Task: estimate the r2SCAN result for Co3Ga2Al (P4/mmm).
Answer: ε″ (interband, 3 eV) 8.3 and ε″ (interband, 5 eV) 10

Q: What does r2SCAN give for monoclinic Ga₄Rh₄La₃ (No. 12)?
A: The ε″ (interband, 3 eV) is 14 and the ε″ (interband, 5 eV) is 5.7.

Task: estimate the r2SCAN result for tetragonal TlPd₅Se (No. 123).
Answer: ε″ (interband, 3 eV) 10 and ε″ (interband, 5 eV) 5.6

Q: What does r2SCAN give for orthorhombic Bi₃Nb₁₂Sb (No. 47)?
A: The ε″ (interband, 0.5 eV) is 95, the ε″ (interband, 0.75 eV) is 56, the ε″ (interband, 1 eV) is 41, the ε″ (interband, 1.25 eV) is 36, the ε″ (interband, 1.5 eV) is 39 and the ε″ (interband, 2 eV) is 30.